skutterudite RhP3 | OFR2 | mean density of states in a window of roughly ±0.4 eV centred on EF: 0.132 states/eV per atom
NaCl-type ScSe, point defect In_Sc, substituted fraction x = 1/16 | HSE06 | mean density of states in a window of roughly ±0.4 eV centred on EF: 0.425 states/eV per atom
In6N2P3Sb (space group Pm) | HSE06 | mean density of states in a window of roughly ±0.4 eV centred on EF: 0.069 states/eV per atom
tetragonal Pd2ZnIn (space group P4/mmm, tetragonal), point defect In_Pd (q = 0), calculated in a cell of 32 atoms | GGA-PBEsol | mean density of states in a window of roughly ±0.4 eV centred on EF: 0.355 states/eV per atom
monoclinic Au (space group C2/m, monoclinic) | HISS+SOC | mean density of states in a window of roughly ±0.4 eV centred on EF: 0.233 states/eV per atom
rhombohedral Hf5TiN6 (space group R32, rhombohedral), point defect V_Hf (q = 0) (site 2 of 2), calculated in a cell of 48 atoms | GGA-PBEsol | mean density of states in a window of roughly ±0.4 eV centred on EF: 0.282 states/eV per atom
orthorhombic AuCu4Sn3 (space group Pmm2, orthorhombic), point defect V_Sn (q = 0) (site 1 of 3), calculated in a cell of 32 atoms | GAM | mean density of states in a window of roughly ±0.4 eV centred on EF: 0.416 states/eV per atom
tetragonal BaMg2AgIn (space group I4mm, tetragonal), point defect V_Mg (q = 0), calculated in a cell of 45 atoms | HSE06 | mean density of states in a window of roughly ±0.4 eV centred on EF: 0.605 states/eV per atom